SnSSe in C2/m, monoclinic, atomically thin sheet, 2 monolayers
functional: PBE+D3(BJ)
mean nearest-neighbor separation: 2.635 Å
z_max − z_min of the atomic positions: 9.216 Å
average spacing between neighboring layers: 5.950 Å

In4Te2SeS in Cm, sheet, 1 layer
functional: PBE+D3(BJ)
mean nearest-neighbor separation: 2.703 Å
z_max − z_min of the atomic positions: 5.525 Å
unit cell dimension a: 4.119 Å
cell parameter along the b axis: 7.130 Å

Al2Cu, (110)-oriented film, approximately 12 Å thick, with Sn on the outermost Al sites
functional: DFT (PBEsol)
mean nearest-neighbor separation: 2.482 Å
z_max − z_min of the atomic positions: 10.70 Å
shortest interatomic distance between a substituted site and the remainder of the film: 2.536 Å

PbBr2 in Cmce, orthorhombic, atomically thin sheet, layer count 1
functional: rev-vdW-DF2
mean nearest-neighbor separation: 3.057 Å
z_max − z_min of the atomic positions: 3.419 Å
unit cell dimension a: 4.390 Å